PuRu2Si2 (space group No. 69), (001) in-plane biaxial strain of +1.2%; MVS (remark: not the ground state); magnetic moment 0.00 μB/atom
VMnPd6 (space group No. 123), 10 GPa; OFR2; magnetic moment 0.57 μB/atom
Sc4TiSe3 (space group Cmmm); DFT-PBEsol (remark: not the ground state); magnetic moment 0.37 μB/atom
VMo2TaS8 (space group No. 156); DFT-HSE06; magnetic moment 0.08 μB/atom